Calculated properties

unpassivated silicon (100) in the p(2×2) tilted-dimer structure, surface Si atom (bonded to 3 Si, and to Cl of the adsorbate; 0.6 Å below the adsorbate-free surface's top heavy atom; one of 2 alike) beside intact adsorbed HfCl4, coverage 0.85 per nm²
functional: r²SCAN ΔSCF on r²SCAN+rVV10 geometries
remark: its lab check passed, but had no case like this; at best metastable, as a reacted form is lower
BE(Si 2p3/2) relative to E_vac of the surface prior to adsorption (single-line experimental calibration): 105.03 eV
Si 2p3/2 binding energy shift relative to the substrate peak: 0.78 eV
initial-state contribution to the substrate-referenced silicon 2p3/2 binding-energy shift: 0.71 eV
screening component of the substrate-referenced silicon 2p3/2 binding-energy shift: 0.07 eV